DFT results

Calculations on a parallel bilayer of GaSe-type AlSe midway between AbbA BccB and AbbA CaaC stacking (sites lettered from the bottom, anions in capitals) with rev-vdW-DF2 (remark: not checked against measurements; sensitive to the choice of valence shells) yield an energy relative to AbbA BccB stacking of 13.37 meV per unit cell and an interlayer spacing between the facing atomic planes of 3.375 Å. Calculations on an N vacancy near the interface of amorphous Al2O3 on amorphous Si3N4 (0.3 Å into the amorphous Si3N4 from interface 1, total charge +1, reaction: among the atoms of the N vacancy + H2, a step that breaks Si-Si, Al-O, Al-O and H-H and forms Si-H, Si-H, Al-O and Al-H) with DFT (r2SCAN) (remark: one path at one site in one model; a more direct path may be much lower; not checked against measurements) yield a forward barrier of 0.74 eV and a reverse barrier of 1.17 eV. Calculations on cobalt aluminide (#221) (under uniaxial tension along [110], all other stress components relaxed) with DFT (r2SCAN) (remark: run without spin, though a magnetic state lies lower at the highest stress; past the first instability in r2SCAN) yield a lowest phonon frequency (over a small supercell's wavevectors without the translations, negative if imaginary, at 12.5% tensile strain) of 3.57 THz and a lowest phonon frequency (over a small supercell's wavevectors without the translations, negative if imaginary, at 20% tensile strain) of 1.59 THz. With DFT (r2SCAN), we obtain for wurtzite CdS (P6₃mc) with an Ga-for-Cd substitution of 6.25%, 1.2×10²¹ per cm³ (non-SOC calculation, ordered array of charge-neutral dopants, undoped r2SCAN+rVV10 cell parameters) (remark: the same calculation in HSE06 missed its lab check) a computed change in the band gap on doping (between the host-like band edges) of -0.215 eV.